Computed values

LaGaSe₂ (Pm) by r2SCAN+rVV10 → 5d orbital population per La atom (occupied states) 1.9, 4f orbital population per La atom (occupied states) 0.2, occupied La 4f band center relative to the valence band maximum -2.03 eV, 4s orbital population per Ga atom (occupied states) 1.4, occupied Ga 4s band center relative to the valence band maximum -5.20 eV, 4p orbital population per Ga atom (occupied states) 1.5
CuCrZrS4 (P2) by DFT-r2SCAN → conduction-band effective mass 1.30 m₀
ZrCu₂Al₂ (P4/nmm) by DFT-r2SCAN → ωp 4.77 eV, vF,rms 5.51 ×10⁵ m/s, ρ0 × λ 12.8 ×10⁻¹⁶ Ω m², plasma frequency along the direction where it is lowest 4.32 eV, largest principal plasma frequency 4.98 eV, product of resistivity and electron mean free path along the most favourable axis 12.3 ×10⁻¹⁶ Ω m²
K5AuPoO2 (P4/mmm) by r2SCAN+rVV10 shifted to the HSE06 gap → theoretical absorption onset energy minus bandgap 0.65 eV, direct absorption onset at α = 10 μm⁻¹ 3.76 eV, α at 589 nm (direct transitions only) 0.00 per μm, ideal PCE at 0.5 μm absorber thickness (direct transitions only) 4.3 %
Hf₂TcRu (Fm3̄m) by DFT-r2SCAN → NN Hf–Ru separation 2.80 Å, NN Hf–Tc separation 2.80 Å
La₃Co₂Zn₂ (C2/m) by DFT-r2SCAN → single-crystal elastic constant C11 84.7 GPa, single-crystal elastic constant C12 42.0 GPa, single-crystal elastic constant C13 39.0 GPa, single-crystal elastic constant C22 74.5 GPa, single-crystal elastic constant C23 43.9 GPa, single-crystal elastic constant C33 71.9 GPa
Ag₂V₃TeS₆ (Amm2) by DFT-r2SCAN (remark: With all its spins parallel, the crystal lies 10 meV per spin above this order in r2SCAN, which is far less than in the model. So its spins don't follow the model, and none of these values can be relied on) → paramagnetic Curie–Weiss temperature -185 K
Sn3Se3S (Cmcm) by r2SCAN+rVV10 → avg. Im ε_inter for λ from 800 to 2500 nm 10
PdPtIn (P21/m) by DFT-r2SCAN → NN Pd–In separation 2.74 Å, NN Pt–In separation 2.80 Å
Na₅NpTe₄ (Immm) by DFT-HSE06 → theoretical E_gap 2.5 eV
Li₄CeSc₃Se₈ (R3̄m) by DFT-r2SCAN → fully spin-polarised energy range at the top of the valence band 1.47 eV, width of the fully spin-polarized energy window above the CBM 0.03 eV
TlAcI₄ (C2/m) by r2SCAN+rVV10 → theoretical Eg (direct) 2.82 eV, theoretical Eg (with SOC) 2.55 eV